Computed values

PBE+D3(BJ) run on InTe (#12) finished: G_Hill = 17.40 GPa, Young's modulus (Voigt–Reuss–Hill average) = 44.03 GPa, Poisson's ratio ν_H in the Hill approximation = 0.265
DFT (PBEsol) run on Mg3Hg3Zn2Se8 (#35), same cell size and shape as Cd3Hg3Zn2Se8 finished: G_Hill = 17.70 GPa, Young's modulus (Voigt–Reuss–Hill average) = 47.13 GPa, Poisson's ratio ν_H in the Hill approximation = 0.331, polycrystalline longitudinal sound velocity = 3.550 km/s, polycrystalline transverse sound velocity = 1.784 km/s
r2SCAN meta-GGA run on TiGe2O6 (#5) finished: G_Hill = 16.45 GPa, Young's modulus (Voigt–Reuss–Hill average) = 40.15 GPa, Poisson's ratio ν_H in the Hill approximation = 0.220, polycrystalline longitudinal sound velocity = 3.601 km/s, polycrystalline transverse sound velocity = 2.157 km/s
r2SCAN meta-GGA run on LiIn3 (#221), same cell size and shape as YIn3 finished: G_Hill = 8.27 GPa, Young's modulus (Voigt–Reuss–Hill average) = 22.58 GPa, C11 = 45.00 GPa, C12 = 19.31 GPa, C44 = 6.11 GPa, Poisson's ratio ν_H in the Hill approximation = 0.365
PET-OMAD-S+D3(BJ) (machine-learned potential) run on zinc blende CdTe (#216) finished: G_Hill = 13.02 GPa, Young's modulus (Voigt–Reuss–Hill average) = 35.64 GPa, C11 = 54.85 GPa, C12 = 40.25 GPa, C44 = 19.18 GPa [lab value: shear modulus 14 GPa (polycrystal, 298 K), Young's modulus 38.1 GPa (literature aggregate value), C11 53.8 GPa (zinc blende, 298 K), C12 36.5 GPa (cubic, single crystal, 300 K, ultrasonic or resonance frequency), C44 20.95 GPa (zincblende)]
SevenNet-l3i5 (machine-learned potential) run on HfZrCrN3 (P3m1) (remark: not the ground state) finished: G_Hill = 60.72 GPa, Young's modulus (Voigt–Reuss–Hill average) = 164.9 GPa, C11 = 272.1 GPa, C12 = 163.4 GPa, C13 = 160.9 GPa, C33 = 232.8 GPa
PET-OMAD-S (machine-learned potential) run on BaCd2P2 (#164) finished: G_Hill = 32.12 GPa, Young's modulus (Voigt–Reuss–Hill average) = 80.54 GPa, C11 = 104.3 GPa, C12 = 31.54 GPa, C13 = 33.34 GPa, C33 = 86.89 GPa
SevenNet-0 (machine-learned potential) run on Pb6OS5 (#12) finished: G_Hill = 17.28 GPa, Young's modulus (Voigt–Reuss–Hill average) = 45.06 GPa
MACE-MPA-0 (machine-learned potential) run on CaLaAlO4 (#107) finished: G_Hill = 87.93 GPa, Young's modulus (Voigt–Reuss–Hill average) = 222.7 GPa, C11 = 260.1 GPa, C12 = 88.46 GPa, C13 = 124.2 GPa, C33 = 236.6 GPa
PET-MAD-S 1.6+D3(BJ) (machine-learned potential) run on Cs2CdF2Cl2 (#123) finished: G_Hill = 6.80 GPa, Young's modulus (Voigt–Reuss–Hill average) = 18.68 GPa, C11 = 50.25 GPa, C12 = 30.43 GPa, C13 = 7.60 GPa, C33 = 38.84 GPa
PET-MAD-S 1.6 (machine-learned potential) run on HfC (#186) (remark: doubtful: the cell is unstable against strain in DFT) finished: G_Hill = 47.55 GPa, Young's modulus (Voigt–Reuss–Hill average) = 129.4 GPa, C11 = 245.5 GPa, C12 = 222.1 GPa, C13 = 64.40 GPa, C33 = 237.0 GPa [lab value: HfC (Fm-3m): shear modulus 193 GPa (300 K), Young's modulus 410 GPa (ceramic)]
PET-OMat-S (machine-learned potential) run on RuIr3Si8 (#12) finished: G_Hill = 46.06 GPa, Young's modulus (Voigt–Reuss–Hill average) = 127.4 GPa
MACE-MPA-0 (machine-learned potential) run on Zr2MoWSi8 (#21) finished: G_Hill = 105.1 GPa, Young's modulus (Voigt–Reuss–Hill average) = 263.2 GPa, Poisson's ratio ν_H in the Hill approximation = 0.252, polycrystalline longitudinal sound velocity = 7.069 km/s, polycrystalline transverse sound velocity = 4.071 km/s, Debye temperature from elastic wave velocities = 545.9 K
MACE-MPA-0 (machine-learned potential) run on Sc2TaNbO8 (#5) finished: G_Hill = 44.21 GPa, Young's modulus (Voigt–Reuss–Hill average) = 120.4 GPa, Poisson's ratio ν_H in the Hill approximation = 0.362, polycrystalline longitudinal sound velocity = 5.851 km/s, polycrystalline transverse sound velocity = 2.723 km/s, Debye temperature from elastic wave velocities = 405.5 K
MACE-MPA-0+D3(BJ) (machine-learned potential) run on Pb2LaTaO6 (#12) finished: G_Hill = 37.37 GPa, Young's modulus (Voigt–Reuss–Hill average) = 101.8 GPa, Poisson's ratio ν_H in the Hill approximation = 0.362, polycrystalline longitudinal sound velocity = 4.405 km/s, polycrystalline transverse sound velocity = 2.049 km/s, Debye temperature from elastic wave velocities = 275.6 K
PET-OMat-S (machine-learned potential) run on InGa2P3 (#44) finished: G_Hill = 40.46 GPa, Young's modulus (Voigt–Reuss–Hill average) = 101.6 GPa, Poisson's ratio ν_H in the Hill approximation = 0.256, empirically estimated Vickers hardness = 6.110 GPa, polycrystalline longitudinal sound velocity = 5.386 km/s, polycrystalline transverse sound velocity = 3.085 km/s
DFT (PBE) run on rock salt CdO finished: G_Hill = 43.59 GPa, Young's modulus (Voigt–Reuss–Hill average) = 117.3 GPa, C11 = 179.8 GPa, C12 = 100.7 GPa, C44 = 46.51 GPa, Poisson's ratio ν_H in the Hill approximation = 0.346
MACE-MPA-0 (machine-learned potential) run on IrCoNi2Si4 (#6) finished: G_Hill = 79.51 GPa, Young's modulus (Voigt–Reuss–Hill average) = 206.7 GPa
PET-OMat-S+D3(BJ) (machine-learned potential) run on MgGeN2 (#166) finished: G_Hill = 154.8 GPa, Young's modulus (Voigt–Reuss–Hill average) = 360.8 GPa, C11 = 439.2 GPa, C12 = 97.75 GPa, C13 = 27.56 GPa, C33 = 435.1 GPa
PET-OMAD-S+D3(BJ) (machine-learned potential) run on Ga4Te2SeS (#156) finished: G_Hill = 20.59 GPa, Young's modulus (Voigt–Reuss–Hill average) = 52.11 GPa, C11 = 84.63 GPa, C12 = 25.51 GPa, C13 = 16.14 GPa, C33 = 57.06 GPa
PET-OMat-S (machine-learned potential) run on Ca3NbO4 (#221) finished: G_Hill = 76.88 GPa, Young's modulus (Voigt–Reuss–Hill average) = 185.0 GPa, C11 = 231.9 GPa, C12 = 40.08 GPa, C44 = 66.29 GPa, highest phonon frequency at q = 0 for the cell used in the calculation = 427.7 cm⁻¹
DFT-LDA run on CaMgGe (#216) finished: G_Hill = 33.31 GPa, Young's modulus (Voigt–Reuss–Hill average) = 81.30 GPa, C11 = 105.4 GPa, C12 = 20.02 GPa, C44 = 28.20 GPa
MACE-MPA-0 (machine-learned potential) run on Ni3Zn3Sn2 (#25) finished: G_Hill = 24.41 GPa, Young's modulus (Voigt–Reuss–Hill average) = 67.44 GPa
MACE-MPA-0 (machine-learned potential) run on ordered HgSe0.2Te0.8 (#160) finished: G_Hill = 14.18 GPa, Young's modulus (Voigt–Reuss–Hill average) = 37.78 GPa, C11 = 61.11 GPa, C12 = 28.08 GPa, C13 = 23.31 GPa, C33 = 65.90 GPa
MACE-MPA-0 (machine-learned potential) run on Al4P2AsSb (Cm) finished: G_Hill = 34.06 GPa, Young's modulus (Voigt–Reuss–Hill average) = 89.46 GPa
MACE-MPA-0+D3(BJ) (machine-learned potential) run on ordered Ta0.25Nb0.75N (#25) finished: G_Hill = 170.0 GPa, Young's modulus (Voigt–Reuss–Hill average) = 445.4 GPa, Poisson's ratio ν_H in the Hill approximation = 0.310, polycrystalline longitudinal sound velocity = 7.875 km/s, polycrystalline transverse sound velocity = 4.134 km/s, Debye temperature from elastic wave velocities = 623.5 K
MACE-MPA-0 (machine-learned potential) run on Ru4CSi3 (#146) finished: G_Hill = 74.29 GPa, Young's modulus (Voigt–Reuss–Hill average) = 192.7 GPa, C11 = 286.8 GPa, C12 = 116.2 GPa, C13 = 72.06 GPa, C33 = 329.6 GPa
MACE-MPA-0 (machine-learned potential) run on ordered AgCl0.5I0.5 (#166) finished: G_Hill = 5.74 GPa, Young's modulus (Voigt–Reuss–Hill average) = 16.35 GPa, C11 = 46.97 GPa, C12 = 32.95 GPa, C13 = 28.77 GPa, C33 = 43.69 GPa
DFT-LDA run on Ca3AsCl3 (Pm-3m) finished: G_Hill = 29.86 GPa, Young's modulus (Voigt–Reuss–Hill average) = 73.48 GPa, C11 = 110.8 GPa, C12 = 12.68 GPa, C44 = 21.16 GPa
SevenNet-0 (machine-learned potential) run on Ba3Al2SnO8 (#8) finished: G_Hill = 47.32 GPa, Young's modulus (Voigt–Reuss–Hill average) = 114.4 GPa, Poisson's ratio ν_H in the Hill approximation = 0.209, polycrystalline longitudinal sound velocity = 4.687 km/s, polycrystalline transverse sound velocity = 2.843 km/s, Debye temperature from elastic wave velocities = 384.1 K
PET-OMat-S (machine-learned potential) run on RuSi2 (Fm-3m), on the lattice of CoSi2 finished: G_Hill = 21.01 GPa, Young's modulus (Voigt–Reuss–Hill average) = 61.82 GPa, C11 = 378.2 GPa, C12 = 348.7 GPa, C44 = 26.66 GPa
CHGNet 0.3.0 (machine-learned potential) run on MgCr2Te4 (Fd-3m), at 5 GPa finished: G_Hill = 2.96 GPa, Young's modulus (Voigt–Reuss–Hill average) = 8.81 GPa, C11 = 113.9 GPa, C12 = 112.6 GPa, C44 = 7.08 GPa, Poisson's ratio ν_H in the Hill approximation = 0.487